## C2Hf3N2Nb (R-3m)
PET-OMat-S (machine-learned potential) results
lowest optical phonon at the zone centre (negative if imaginary): 88.61 cm⁻¹

## BaMg2Ni3 (P4/mmm)
PET-OMat-S (machine-learned potential) results
lowest optical phonon at the zone centre (negative if imaginary): 51.91 cm⁻¹

## double perovskite barium manganese tungstate
LDA+U results
remark: not the ground state
lowest optical phonon at the zone centre (negative if imaginary): 75.20 cm⁻¹

## Cu3Fe2Ge (P63/mmc)
SevenNet-0 (machine-learned potential) results
lowest optical phonon at the zone centre (negative if imaginary): -69.58 cm⁻¹